Calculated properties

Within r2SCAN meta-GGA, the (100) face of RuNiSi2 (ruthenium nickel silicide) (space group Pmn21, no. 31) (6.0 Å thick layer) is found to have a surface formation energy of 2.15 J m⁻².

The (110) face of CuZr2 intermetallic (space group C2/m, no. 12) (12.0 Å thick layer) was studied in EAM (force field), where its surface formation energy equals 1.40 J m⁻².

The (110) surface of TiZrCN (space group P4/mmm) (4.5 Å film) was studied in DFT-LDA (remark: doubtful: it includes the strain energy of another functional's geometry), where its surface formation energy equals 1.84 J m⁻².

Within r2SCAN meta-GGA, the (110) surface of BSb (space group F-43m) (5.5 Å film) is found to have a surface formation energy of 1.32 J m⁻².